Calculations on monoclinic PtP2Br8 (space group C2/m, #12) with r²SCAN+rVV10 shifted to the HSE06 gap yield a photon energy hν at the 10 per micron onset of direct absorption of 3.71 eV.
Calculations on triclinic CsTcH2Br8 (space group P-1, #2) with r²SCAN+rVV10 shifted to the HSE06 gap yield a photon energy hν at the 10 per micron onset of direct absorption of 2.48 eV.
Calculations on C9H3BrOS2 (space group P-1) with r²SCAN+rVV10 shifted to the HSE06 gap yield a photon energy hν at the 10 per micron onset of direct absorption of 2.94 eV.
Calculations on triclinic KMnSn2Cl8 (space group P-1, #2) with r²SCAN+U+rVV10 shifted to the HSE06 gap yield a photon energy hν at the 10 per micron onset of direct absorption of 2.52 eV.